Simulation summary

Calculations on a Se vacancy with added O near the interface of amorphous Al2O3 on monolayer WSe2 (1.6 Å into the monolayer WSe2 from interface 1) with HSE06+D3(BJ) (remark: one site in one model; includes a wider rearrangement of the stack; not checked against measurements) yield an energy released on binding a free O atom, with the defect in charge state 0 both before and after of 7.25 eV, an energy released on binding a free O atom, with the defect in charge state -1 both before and after of 6.61 eV, a ΔE_b (positive if bound) vs. a free O atom, E_F = E_v of monolayer WSe2 of 7.25 eV and an energy to remove the bound O as a free atom, with E_F at mid-gap in monolayer WSe2 of 7.25 eV.
With HSE06 hybrid DFT, we obtain for an N vacancy with added O near the interface of SiO2 on Si3N4 (model 2) (0.0 angstroms inside the Si3N4 (amorphous) from interface 1) (remark: one site in one model; the defect moves or rebonds away from this site; includes a wider rearrangement of the stack; its rebonding leaves an atom further out short of a bond; an unsure charge correction; not checked against measurements) a dissociation energy for release of a free O atom, E_F = E_VBM of a-Si3N4 of 6.33 eV.
Calculations on the nitrogen vacancy with an added oxygen atom near the interface of SiO2 deposited on GaN(1-100) (d_int = 0.5 Å (in GaN, from interface #1)) with HISS (remark: one site in one model; not checked against measurements) yield an energy released on binding a free O atom, with the defect in charge state -1 both before and after of 7.63 eV and an E_bind(O) (isolated-atom reference, exothermic positive, E_F = E_CBM of GaN) of 7.63 eV.
Calculations on a Ga dangling bond (backed by three N) with added O near the interface of Al2SiO5 on GaN(0001) (0.8 Å into the GaN from interface 1, the Ga face, (0001), of GaN against Al2SiO5) with r2SCAN meta-GGA (remark: one site in one model; the site was built around H, so may be tight; a lower structure may be missing; the passivant also bonds to other atoms; not checked against measurements) yield an energy released on binding a free O atom, with the defect in charge state +1 both before and after of 2.29 eV and an energy released on binding a free O atom when E_F lies at the top of the GaN valence band of 2.29 eV.
Calculations on a Si dangling bond (backed by three C) with added O near the interface of nitrided SiO2 on the polar faces of 4H-SiC (0.7 Å from interface 1 into the 4H-SiC, Si-face (0001) 4H-SiC in contact with nitrided SiO2) with HISS (remark: one site in one model; the site was built around H, so may be tight; a lower structure may be missing; the passivant also bonds to other atoms; not checked against measurements) yield an energy released on binding a free O atom, with the defect in charge state -1 both before and after of 7.98 eV, a binding energy with respect to free atomic oxygen for a mid-gap Fermi level in 4H-SiC (positive means favourable) of 6.50 eV and an O removal energy referenced to the free atom at E_F = E_v + E_g of 4H-SiC (positive if bound) of 7.98 eV.
With r2SCAN meta-GGA, we obtain for a Ge dangling bond (backed by three O) with added O near the interface of GeO2 on Ge(001) (3.6 angstroms inside the GeO2 (amorphous) from interface 2) (remark: one site in one model; a nearby site is lower; a lower state of another sort isn't counted; the site was built around H, so may be tight; a lower structure may be missing; the passivant also bonds to other atoms; not checked against measurements) a dissociation energy to release a free O atom with the Fermi level at the VBM of Ge (positive if bound) of 5.40 eV.
With HSE06 hybrid DFT, we obtain for a V_N–O pair near the Si3N4/GaN heterointerface on the polar faces (1.4 Å inside GaN from interface 1, Si3N4/GaN on the (0001) Ga face) (remark: one site in one model; a lower state of another sort isn't counted; not checked against measurements) an energy released on binding a free O atom, with the defect in charge state -1 both before and after of 6.43 eV and an E_bind(O) (isolated-atom reference, exothermic positive, E_F = E_CBM of GaN) of 7.58 eV.
With r2SCAN+rVV10, we obtain for an S vacancy with added O near the interface of amorphous Al2O3 on monolayer MoS2 (1.5 Å inside the MoS2 monolayer, measured from interface 1) (remark: one site in one model; a broken-symmetry spin state; not checked against measurements) a binding energy of O relative to the free atom (positive = bound), Fermi energy at the conduction band edge of monolayer MoS2 of 6.70 eV.
Calculations on a near-interface V_As plus O for Al2O3 on As-terminated GaAs(001) (top interface Al2O3/GaAs(001) with As termination, no. 1, 0.7 Å on the GaAs side) with HSE06 hybrid DFT (remark: one site in one model; includes a wider rearrangement of the stack; the defect moves or rebonds away from this site; not checked against measurements) yield an energy released on binding a free O atom, with the defect in charge state -1 both before and after of 7.59 eV, an O binding energy E_b (free-atom reference, positive if bound, E_F at GaAs midgap) of 7.59 eV and an E_bind(O) (isolated-atom reference, exothermic positive, E_F = E_CBM of GaAs) of 7.59 eV.